BeLiAs, slab model of the (100) surface, about 9 Å thick, orientation given in the ordered crystal's axes, with silver in place of the outermost lithium
functional: GGA-PBE
average distance from each atom to its closest neighbor: 2.363 angstrom
height difference Δz between the highest and lowest atoms: 7.951 angstrom
nearest-neighbor distance between a substituted site and the rest of the film: 2.557 angstrom

Cu6Zn (space group R-3m), (11-20) surface, 6.4 Å film
functional: GGA-PBEsol
average distance from each atom to its closest neighbor: 2.456 angstrom
height difference between the highest and lowest nuclei in the film: 5.487 angstrom
smallest interatomic separation: 2.424 angstrom

CoRu (space group P4/mmm), (110) surface, 3.6 Å film
functional: GGA-PBEsol
average distance from each atom to its closest neighbor: 2.386 angstrom
height difference between the highest and lowest nuclei in the film: 1.690 angstrom
smallest interatomic separation: 2.363 angstrom

ordered Hf0.5Ti0.5Si2 (space group C2/m), (001) surface plane, 12.8 Å thick film
functional: GGA-PBEsol
average distance from each atom to its closest neighbor: 2.493 angstrom
height difference between the highest and lowest nuclei in the film: 11.78 angstrom
smallest interatomic separation: 2.351 angstrom

tetragonal MoSrO4, (001) surface plane, 9.1 Å thick film
functional: GGA-PBE
average distance from each atom to its closest neighbor: 1.914 angstrom
height difference between the highest and lowest nuclei in the film: 7.962 angstrom
smallest interatomic separation: 1.763 angstrom

InN, (110) film, about 8 Å thick, with Al for the outermost In
functional: GGA-PBEsol
average distance from each atom to its closest neighbor: 2.109 angstrom
height difference Δz between the highest and lowest atoms: 6.312 angstrom
nearest-neighbor distance between a substituted site and the rest of the film: 1.966 angstrom

AlGaInSb3 (space group P3m1), (11-20) surface plane, 9.0 Å thick film
functional: GGA-PBE
average distance from each atom to its closest neighbor: 2.713 angstrom
height difference between the highest and lowest nuclei in the film: 7.750 angstrom
smallest interatomic separation: 2.675 angstrom

Sc2TiSiO7 (space group Cm), (010) surface, 4.4 Å film
functional: GGA-PBE
average distance from each atom to its closest neighbor: 1.783 angstrom
height difference between the highest and lowest nuclei in the film: 3.132 angstrom
smallest interatomic separation: 1.626 angstrom